Task: estimate the LAK result for spinel Si3N4 (remark: doubtful: it includes the strain energy of another functional's geometry).
Answer: E − E(I-43d) 124.0 meV per atom

Task: estimate the LDA result for γ-Ge3N4 (remark: doubtful).
Answer: E − E(I-43d) -27.40 meV per atom